DFT results

crystal, space group, case, theory, remark, valence band maximum below the vacuum level [eV]
rhombohedral NiCuF6, "R-3, No. 148", "(11-20) surface plane, thickness t = 9.7 Å", r²SCAN+rVV10, "doubtful: the run may have ended in a false, metastable or unconverged electronic or spin state", 9.08
monoclinic Fr2Na3I5, "C2/m, No. 12", "(010) surface plane, thickness t = 4.9 Å", r²SCAN, -, 5.53
rhombohedral ZnAlSbTe, "R3m, No. 160", "(11-20) surface plane, thickness t = 8.7 Å", LDA, -, 5.19
orthorhombic AgBi3O4Br2, "Amm2, No. 38", "(110) surface plane, thickness t = 5.9 Å", vdW-DF3-opt1, -, 5.32
Hg3SeTe2, Imm2, "(010) surface, 13.6 Å film", HSE, -, 5.33
monoclinic In3AsS3, "Cm, No. 8", "(010) surface plane, thickness t = 8.1 Å", HSE03, -, 6.41
orthorhombic BaPdCl4, "Pbcn, No. 60", "(010) surface plane, thickness t = 12.4 Å", r²SCAN, -, 5.85
trigonal ordered Cs0.5K0.5NaTe, "P-3m1, No. 164", "(10-10) surface plane, thickness t = 13.9 Å", HSE, -, 4.45